{"formula": "palladium diselenide (PdSe2)", "sg": "Pbca", "case": "neutral Se monovacancy, 24-atom cell, Se-rich", "xc": "LDA", "remark": "doubtful: it includes the strain energy of another functional's geometry", "formation enthalpy [eV]": 1.54}
{"formula": "Au3Ag3In2", "sg": "P2", "case": "neutral In monovacancy, 32-atom cell, from the pure elements", "xc": "r2SCAN+D3(BJ)", "remark": "doubtful: it includes the strain energy of another functional's geometry", "formation enthalpy [eV]": 0.49}
{"formula": "InGa3As4", "sg": "P-43m", "case": "neutral In monovacancy, 32-atom cell, from the pure elements", "xc": "PET-OMat-S (machine-learned potential)", "formation enthalpy [eV]": 2.76}
{"formula": "HZO (HfZrO4)", "sg": "Cmmm", "case": "neutral Hf monovacancy, 24-atom cell, from the pure elements", "xc": "PBE", "remark": "doubtful", "formation enthalpy [eV]": 16.92}
{"formula": "PdAu", "sg": "R-3m", "case": "neutral C at an interstitial site, under +0.75% of biaxial strain in the (0001) plane ({111} on the underlying cubic axes), 32-atom cell, Pd-rich", "xc": "MACE-MPA-0 (machine-learned potential)", "formation enthalpy [eV]": 2.02}
{"formula": "CaHfAs2", "sg": "R-3m", "case": "neutral O at an interstitial site, under -0.5% of biaxial strain in the (0001) plane ({111} on the underlying cubic axes), 28-atom cell, from the pure elements", "xc": "PBEsol", "formation enthalpy [eV]": -2.04}
{"formula": "Mo3S4Se2", "case": "neutral S-on-Se antisite (site 2 of 2) in a sheet, 27-atom cell, from the pure elements", "xc": "RPBE", "remark": "doubtful: it includes the strain energy of another functional's geometry", "formation enthalpy [eV]": -0.35}
{"formula": "TaW2N3", "sg": "P-6m2", "case": "neutral Ta vacancy, 24-atom cell, from the pure elements", "xc": "PET-MAD-S 1.6 (machine-learned potential)", "formation enthalpy [eV]": -0.42}